DFT results

formula & symmetry & system & method & result \\
\hline
Pt2PdSi4 & R-3m & - & MACE-MPA-0 (machine-learned potential) & second-order elastic constant C44 48.36 GPa; ν (Hill average) 0.387; aggregate compressional wave velocity V_P 4.727 km/s; transverse wave speed c_T in a polycrystalline solid 2.030 km/s; Θ_D (elastic) 270.9 K \\
BaLaF5 & C2/c & K-for-Ba substitution, 1/6 substitution & PBEsol & ΔE_sub 6.7 eV \\
damiaoite (PtIn2) & - & Rh-for-In substitution, 1/16 substitution & r2SCAN & unit-cell parameter a 6.368 angstrom; doped-site bond distance d_avg, averaged over the 4 nearest neighbours 2.733 angstrom; volumetric strain based on volume per atom -1.648 % \\
monoclinic CoGeO3 (001) & - & film 9.9 angstroms in thickness & GAM & valence band maximum below the vacuum level 5.3 eV \\